DFT results

## ZrTa$_5$B$_6$ [C2/m, #12], under biaxial strain of -2% in the (001) plane
SG4 results
volume: 11.9 Å³/atom

## TiCoRhSi [Cmmm, #65], under 10 GPa
DFT (PBEsol) results
calculated E$_g$: 0.00 eV

## VTaSiC$_3$ [P3m1, #156]
DFT (r2SCAN) results
calculated E$_g$: 0.00 eV

## RuAu$_2$O$_2$F$_4$ [C2/m, #12]
DFT (LDA) results
ΔH$_f$: -1.00 eV/atom